Calculated properties

Q: What does r²SCAN give for BaHBr₂ in P2/m, no. 10?
A: The average Br nearest-neighbor distance is 3.107 Å.

Q: What does HSE06+D3 give for Hg₂I₄BrCl in P1, no. 1?
A: The average Br nearest-neighbor distance is 2.446 Å.

Task: estimate the GGA-PBEsol result for KBr₂ in C2/m, no. 12.
Answer: average Br nearest-neighbor distance 2.742 Å

Q: What does r²SCAN give for CaBr₂Cl₂ in P-1, no. 2?
A: The average Br nearest-neighbor distance is 2.605 Å.

Task: estimate the r²SCAN result for Rb₂NaRhI₂Br₄ in C2/m, no. 12.
Answer: average Br nearest-neighbor distance 2.518 Å and average I nearest-neighbor distance 2.714 Å

Q: What does r²SCAN give for Rb₂NaRhI₅Br in Cm, no. 8?
A: The average Br nearest-neighbor distance is 2.559 Å and the average I nearest-neighbor distance is 2.706 Å.

Q: What does r²SCAN give for Cs₄Sn₄Br₅Cl₇ in Pm, no. 6?
A: The average Br nearest-neighbor distance is 2.925 Å and the average Cl nearest-neighbor distance is 2.729 Å.

Task: estimate the HSE06+D3 result for HfCl₂Br₂ in P2/c, no. 13.
Answer: average Br nearest-neighbor distance 2.449 Å

Task: estimate the HSE result for Rb₂InBiBr₄Cl₂ in P1, no. 1.
Answer: average Br nearest-neighbor distance 2.874 Å

Q: What does r²SCAN give for K₂HfF₄Br₂ in C2/m, no. 12?
A: The average Br nearest-neighbor distance is 2.667 Å.

Q: What does r²SCAN give for CaTlInBr₄ in Cm, no. 8?
A: The average Br nearest-neighbor distance is 2.891 Å.